Computed values

We ran r²SCAN-L on cubic Mg7Sc (Fm-3m) and found that its density of states within about 0.4 eV of the Fermi energy is 0.727 states/eV per atom.

We ran GAM on Ag_Ni in cubic Rh3Ni (Pm-3m) (substituted fraction x = 1/8) and found that its density of states within about 0.4 eV of the Fermi energy is 1.314 states/eV per atom, its spin polarization near the Fermi level is -27.41 % and its max. atomic spin moment ms is 0.959 μ_B.

We ran r2SCAN meta-GGA on Ga_Sn in NiAs-type SnCu (P63/mmc) (substituted fraction x = 1/16) and found that its density of states within about 0.4 eV of the Fermi energy is 0.278 states/eV per atom.

We ran DFT (PBEsol) on Cu_Ni in tetragonal YNiSi (I41md) (substituted fraction x = 1/10) and found that its density of states within about 0.4 eV of the Fermi energy is 0.707 states/eV per atom.

We ran DFT (PBEsol) on V_Ti× (next to 6 N) in trigonal Ti3GaCN (P-3m1) (48-atom simulation cell) and found that its density of states within about 0.4 eV of the Fermi energy is 0.357 states/eV per atom.

When In_Ni in CuAl2-type Ta2Ni (substituted fraction x = 1/8) is calculated with r2SCAN meta-GGA, the density of states within about 0.4 eV of the Fermi energy is 0.833 states/eV per atom.

We ran DFT (PBEsol) on trigonal BaMgAg2In2 (P-3m1) and found that its density of states within about 0.4 eV of the Fermi energy is 0.496 states/eV per atom, its modulus of rigidity (Hill average) is 24.13 GPa, its isotropic Young's modulus in the Voigt–Reuss–Hill (VRH) scheme is 62.53 GPa, its second-order elastic constant C11 is 100.9 GPa, its second-order elastic constant C12 is 40.38 GPa and its second-order elastic constant C13 is 28.61 GPa.

We ran DFT (PBEsol) on V_La× (next to 10 La, 3 Sb and 2 Sn) in hexagonal La10Sn3Sb3 (P-62m) (32-atom simulation cell) and found that its density of states within about 0.4 eV of the Fermi energy is 1.050 states/eV per atom.

When Cd_Si in L12 Ni3Si (substituted fraction x = 1/8) is calculated with r2SCAN meta-GGA, the density of states within about 0.4 eV of the Fermi energy is 0.752 states/eV per atom.

When Al_i× in hexagonal Ag2Al (P-62m) (27-atom simulation cell) is calculated with r2SCAN meta-GGA, the density of states within about 0.4 eV of the Fermi energy is 0.238 states/eV per atom.

When V_Rh× in trigonal CaRh2O6 (P-31m) (27-atom simulation cell) is calculated with r2SCAN meta-GGA (remark: doubtful), the density of states within about 0.4 eV of the Fermi energy is 0.258 states/eV per atom, the spin polarization near the Fermi level is 57.39 %, the cell spin magnetic moment is 3 μ_B and the max. atomic spin moment ms is 1.128 μ_B.

We ran rev-vdW-DF2 on Sb_Te× (3-fold site) in rhombohedral BiSb2Te4 (R-3m) (28-atom simulation cell) (remark: doubtful) and found that its density of states within about 0.4 eV of the Fermi energy is 0.404 states/eV per atom.

When Sb substituting for Se (next to 1 Cr and 2 V) in V3CrSe8 (R-3m) (1 in 16) is calculated with rVV10 (remark: doubtful), the density of states within about 0.4 eV of the Fermi energy is 0.690 states/eV per atom, the spin polarization near the Fermi level is -7.59 %, the cell spin magnetic moment is 2.984 μ_B and the max. atomic spin moment ms is 2.288 μ_B.

When rhombohedral Hf3Ti4C2N5 (R3m) is calculated with TM, the density of states within about 0.4 eV of the Fermi energy is 0.334 states/eV per atom.

We ran SG4 on V_Ca× in tetragonal Ca4Mg (I4/m) (25-atom simulation cell) and found that its density of states within about 0.4 eV of the Fermi energy is 1.157 states/eV per atom.

When tetragonal ScZr5Ru4 (P4/mmm) is calculated with r2SCAN meta-GGA, the density of states within about 0.4 eV of the Fermi energy is 0.713 states/eV per atom.

We ran HSE12s on Vac_C× (site 3 of 4) in monoclinic Ti5V3C4 (Cm) (36-atom simulation cell) and found that its density of states within about 0.4 eV of the Fermi energy is 0.521 states/eV per atom.

We ran HSE06 hybrid DFT on V_Al× in tetragonal Zr2AgAl (P4/mmm) (32-atom simulation cell) and found that its density of states within about 0.4 eV of the Fermi energy is 0.666 states/eV per atom.

We ran r2SCAN meta-GGA on orthorhombic HfW2MoSi8 (Fmmm) and found that its density of states within about 0.4 eV of the Fermi energy is 0.269 states/eV per atom.

When tetragonal Ti2Ag (I4/mmm) is calculated with r²SCAN+SOC, the density of states within about 0.4 eV of the Fermi energy is 0.735 states/eV per atom.

We ran v2-sregTM on Zn_Cu in tetragonal PtPd6Cu (P4/mmm) (substituted fraction x = 1/4) and found that its density of states within about 0.4 eV of the Fermi energy is 1.399 states/eV per atom.

When V_O× in cubic Ni3CuO (Pm-3m) (40-atom simulation cell) is calculated with r2SCAN meta-GGA, the density of states within about 0.4 eV of the Fermi energy is 0.864 states/eV per atom, the spin polarization near the Fermi level is -29.47 %, the cell spin magnetic moment is 5.248 μ_B and the max. atomic spin moment ms is 0.705 μ_B.

When Ti6HfIn (Amm2) is calculated with DFT (PBEsol), the density of states within about 0.4 eV of the Fermi energy is 1.217 states/eV per atom and the alloy formation enthalpy from the P63/mmc parent compounds Ti3In and Ti3Hf is 47.00 meV/atom.

When Mn_W (site 3 of 3) in tetragonal W7Mo (P-4m2) (Mn doping level: 7.14%) is calculated with DFT (PBEsol), the density of states within about 0.4 eV of the Fermi energy is 0.579 states/eV per atom, the spin polarization near the Fermi level is 10.98 %, the cell spin magnetic moment is 1.044 μ_B and the max. atomic spin moment ms is 1.214 μ_B.